Computed values

| formula | space group | theory | result |
|---|---|---|---|
| Mg4Ga5Al2 intermetallic | P2/m | DFT (r2SCAN) | interband ε2 at 0.5 eV 184; interband ε2 at 0.75 eV 92; interband ε2 at 1 eV 62; interband ε2 at 1.25 eV 45; interband ε2 at 1.5 eV 36; interband ε2 at 2 eV 17 |
| Rh3Zn8 intermetallic | C2/m | DFT (r2SCAN) | volume 14 A^3/atom |
| indium tin telluride In2SnTe2 | C2/m | r²SCAN+rVV10 | n(In 5s) per atom summed over filled states 1.6; band center ε_5s − EF of occupied In states -4.43 eV; n(In 5p) per atom summed over filled states 1.4; n(Sn 5s) per atom summed over filled states 1.8; band center ε_5s − EF of occupied Sn states -6.61 eV; n(Sn 5p) per atom summed over filled states 2.0 |
| CrMnFeGa | F-43m | DFT (r2SCAN) | μ_0M_s 0.006 T; spin polarization P at the Fermi energy 91 % |